Simulation summary

cubic Ba2CrO6U in #225 was studied in GGA-PBEsol, where its volume per atom equals 14.0 Å3/atom.

hexagonal BrCl2Cs3 in #187 (under uniaxial strain of -0.8% in the [0001] direction) was studied in DFT-LDA, where its volume per atom equals 39.9 Å3/atom.